We ran HSE06 on r2SCAN geometries (VASP) on Ge-site Tl substitution at the I3 (T2) fault lying in the (0001) plane of Ge (P6_3/mmc) (charge -1) (remark: not checked against measurements) and found that its segregation energy (on the site nearest the fault plane, negative if bound) is -0.005 eV.

We ran PBEsol on r2SCAN geometries on Ga-site Al at the (111) ISF in GaN (F-43m) (charge 0) (remark: not checked against measurements) and found that its segregation energy (on the site nearest the fault plane, negative if bound) is -0.013 eV.

When Te_As at the (110) APB in AlAs (F-43m) (after sliding sideways from the ideal structure, charge +1) is calculated with HSE06 on r2SCAN geometries (remark: not checked against measurements; the reference site may not be converged), the segregation energy (on the site nearest the fault plane, negative if bound) is 0.162 eV and the segregation energy (on the lowest site near the fault, negative if bound) is 0.000 eV.

We ran PBEsol on r2SCAN geometries on substitutional P solute on the Hf site at the (0001) deformation fault (I2) in Hf (P6_3/mmc) (remark: not checked against measurements) and found that its segregation energy (on the site nearest the fault plane, negative if bound) is -0.438 eV.

We ran DFT (r2SCAN) on Hf_Ti at the unstable stacking fault along the 1/2[1-10] slip path on (110) in TiN (Fm-3m) (remark: not checked against measurements) and found that its segregation energy (on the site nearest the fault plane, negative if bound) is 0.112 eV and its segregation energy (on the lowest site near the fault, negative if bound) is 0.032 eV.

We ran RPBE on r2SCAN geometries on selenium on the silicon sublattice at the (001) stacking fault in TiSi2 (Fddd) (with a shift of 1/4[110], axes b < a < c) (remark: not checked against measurements) and found that its segregation energy (on the site nearest the fault plane, negative if bound) is -0.178 eV.

We ran RPBE on rescaled rev-vdW-DF2 geometries on Ni2Si(100) (δ phase, Ni termination) with Al on one top-plane Ni site (axes b < a < c) (remark: the same calculation in rev-vdW-DF2 missed its lab check on pure metals) and found that its segregation energy (from the like site 4.4 Å deep, negative if this site is favored) is -0.75 eV.

We ran RPBE on r2SCAN geometries on Ir-site Sn at the (111) ISF in Ir (Fm-3m) (remark: not checked against measurements) and found that its segregation energy (on the site nearest the fault plane, negative if bound) is -0.259 eV.

When Sc on Si's site at the antiphase boundary on (110) in SiC (F-43m) (after sliding sideways from the ideal structure, charge -1) is calculated with HSE06 on r2SCAN geometries (remark: not checked against measurements; the reference site may not be converged), the segregation energy (on the site nearest the fault plane, negative if bound) is 0.778 eV and the segregation energy (on the lowest site near the fault, negative if bound) is -0.450 eV.

When Ti on Al's site at the coherent twin boundary on (111) in Al (Fm-3m) is calculated with r2SCAN (VASP) (remark: not checked against measurements; the reference site may not be converged), the segregation energy (on the site nearest the fault plane, negative if bound) is -0.003 eV.

We ran PBEsol on r2SCAN geometries on Pt replacing Ru at the I1 fault, (0001) plane, in Ru (P6_3/mmc) (remark: not checked against measurements; the reference site may not be converged) and found that its segregation energy (on the site nearest the fault plane, negative if bound) is -0.241 eV.

When As substituting for Au at the (111) coherent twin boundary in Au (Fm-3m) is calculated with RPBE on rescaled r2SCAN geometries (VASP) (remark: not checked against measurements), the segregation energy (on the site nearest the fault plane, negative if bound) is -0.025 eV.

We ran HSE06 on r2SCAN geometries on O-site F at the (11-20) prism-plane stacking fault in ZnO (P6_3mc) (with a shift of 1/2[1-101], charge +1) (remark: not checked against measurements) and found that its segregation energy (on the site nearest the fault plane, negative if bound) is -0.320 eV.

When Al-site Ga at the (11-20) prism-plane stacking fault in AlN (P6_3mc) (with a shift of 1/2[1-101], charge 0) is calculated with DFT (r2SCAN) (remark: not checked against measurements), the segregation energy (on the site nearest the fault plane, negative if bound) is -0.055 eV.

When substitutional O at the Rh site 0.2 Å below the Al/Rh-terminated RhAl(110) surface (O relaxes off the site) is calculated with BEEF-vdW on rescaled rev-vdW-DF2 geometries (remark: the same calculation in rev-vdW-DF2 missed its lab check on pure metals; metastable, as the impurity lies lower away from the site; reference state: run without spin, though it may be magnetic), the segregation energy (from the like site 4.3 Å deep, negative if this site is favored) is -1.20 eV.

We ran HSE06 on r2SCAN geometries (VASP) on Mg on Ga's site at the coherent twin boundary on (111) in GaAs (F-43m) (a rotation twin, charge -1) (remark: not checked against measurements; uncertain by about 0.005 eV from the potential step across the fault) and found that its segregation energy (on the site nearest the fault plane, negative if bound, from the side of the polar fault on which the guest's energy is lower) is -0.023 eV.

We ran PBEsol on rescaled r2SCAN geometries (VASP) on Nb_Sc at the (111) APB in Al3Sc (Pm-3m) (with a shift of 1/2[1-10]) (remark: not checked against measurements; the reference site may not be converged) and found that its segregation energy (on the site nearest the fault plane, negative if bound) is -0.402 eV.

When Ru substituting for one Al atom in the top layer of Al/Co-terminated CoAl(110) is calculated with BEEF-vdW on rescaled rev-vdW-DF2 geometries (remark: the same calculation in rev-vdW-DF2 missed its lab check on pure metals; magnetic, but relaxed without spin; reference state: magnetic, but relaxed without spin), the segregation energy (from the like site 4.1 Å deep, negative if this site is favored) is -0.58 eV.

When Ga-site Mg at the (111) ISF in GaP (F-43m) (charge -1) is calculated with PBEsol on rescaled r2SCAN geometries (VASP) (remark: not checked against measurements; uncertain by about 0.005 eV from the potential step across the fault), the segregation energy (on the site nearest the fault plane, negative if bound, from the side of the polar fault on which the guest's energy is lower) is -0.045 eV.

When I in place of one Si atom in the top plane of the Si-terminated MnP-type RhSi(011) surface (axes b < a < c, I relaxes off the site) is calculated with rev-vdW-DF2 (remark: this method missed its lab check on pure metals; reference state: a whole plane shifted sideways, so it may depend on the slab's size), the segregation energy (from the like site 4.2 Å deep, negative if this site is favored) is -3.22 eV.

We ran DFT (r2SCAN) on Mn on Pt's site at the coherent twin boundary on (111) in Pt (Fm-3m) (remark: not checked against measurements) and found that its segregation energy (on the site nearest the fault plane, negative if bound) is 0.036 eV and its segregation energy (on the lowest site near the fault, negative if bound) is -0.025 eV.

When Ru replacing Hf at the metal-centered coherent twin boundary (cations on the twin plane), (111), in HfN (Fm-3m) is calculated with DFT (r2SCAN) (remark: not checked against measurements; the reference site may not be converged; a lower structure may be missing), the segregation energy (on the site nearest the fault plane, negative if bound) is 0.093 eV and the change in the fault energy per 1% of sites (estimated for a dilute random solution) is 20.1 mJ/m².

We ran HSE06 on r2SCAN geometries (VASP) on interstitial O at the extrinsic stacking fault on (111) in Si (Fd-3m) (charge 0) (remark: not checked against measurements) and found that its segregation energy (on the lowest site in or beside the fault, negative if bound) is -0.040 eV.

We ran RPBE on rescaled rev-vdW-DF2 geometries on Ti_Si in IrSi(011) (Si termination, depth 2.7 Å) (axes b < a < c) (remark: the same calculation in rev-vdW-DF2 missed its lab check on pure metals; reference state: a whole plane shifted sideways, so it may depend on the slab's size) and found that its segregation energy (from the like site 4.5 Å deep, negative if this site is favored) is -0.42 eV.